PBE predicts that CaGeSi in R3m has a length of lattice vector a of 3.923 Å, a c-axis lattice parameter of 15.83 Å, a ρ of 3.325 g cm⁻³ and a mean nearest-neighbour distance of 2.694 Å.